DFT results

orthorhombic La3P2Se [#71]; DFT-PBEsol; formation energy from the elements -1.8 eV per atom
tetragonal ErVO4 [#88]; MS1; formation energy from the elements -3.1 eV per atom
BaLaNi2Sb2 [P-3m1]; DFT-HSE06; formation energy from the elements -0.9 eV per atom
monoclinic MoWAu10 [#12]; AM05 (remark: doubtful: it includes the strain energy of another functional's geometry); formation energy from the elements 0.3 eV per atom
rhombohedral CaAl2P2 [#166]; DFT-r2SCAN; formation energy from the elements -0.9 eV per atom
tetragonal AlLa2Y [#119]; PET-MAD-S 1.6 (machine-learned potential); formation energy from the elements -0.2 eV per atom
monoclinic TaVIr10 [#12]; DFT-PBEsol (remark: doubtful: it relaxed to a cell whose proportions differ from the given one's by over 8%); formation energy from the elements -0.4 eV per atom
trigonal TaV3Ge2C2 [#156]; r2SCAN+SOC; formation energy from the elements -0.5 eV per atom
tetragonal ZnLaPt [#129]; BLYP (remark: doubtful: it includes the strain energy of another functional's geometry); formation energy from the elements -0.9 eV per atom
hexagonal Ba2Au2SnAs [#187]; TPSS (remark: doubtful: it includes the strain energy of another functional's geometry); formation energy from the elements -0.8 eV per atom
trigonal Hf2SSe3 [#164]; DFT (LDA) (remark: doubtful: it includes the strain energy of another functional's geometry); formation energy from the elements -1.4 eV per atom
tetragonal Cs5AuO2Se [#123]; r2SCAN+D4; formation energy from the elements -1.2 eV per atom
Na2BaSrSb2 [P-4m2]; DFT-HSE06; formation energy from the elements -0.9 eV per atom
orthorhombic Sc4As3Se [#65]; DFT-HSE06 (remark: doubtful: it includes the strain energy of another functional's geometry); formation energy from the elements -1.7 eV per atom
CaAuInGa [C2/m]; PET-OMat-S (machine-learned potential); formation energy from the elements -0.6 eV per atom
orthorhombic WAl [#63]; RPA@r2SCAN (remark: doubtful: it includes the strain energy of another functional's geometry); formation energy from the elements 0.1 eV per atom